DFT results

Calculations on MoO2Cl2 adsorbed on a full inhibitor layer of ethanol (bound by EtOH + OH* → C2H5O* + H2O; 5.9 per nm²), less one molecule per cell, on amorphous HfO2 with 6.7 OH per nm² (1.19 nm² cell) with r²SCAN+rVV10 (remark: not checked against measurements; one patch of a glass that a learned potential made) yield an adsorption energy for molecular (undissociated) adsorption, negative if favorable of -1.23 eV.